First-principles data

unsupported 8-cation-layer (011) slab cleaved from ferroelectric o-HfO2 (Pca21), polar axis ∥ c, biaxial strain ε = -1.5%, uncapped, P+ and P− faces as in the as-cut film by r2SCAN+rVV10 (remark: not checked against measurements) -> energy of the equally strained parent crystal relative to the unstrained bulk monoclinic (P21/c) phase 64.5 meV per cation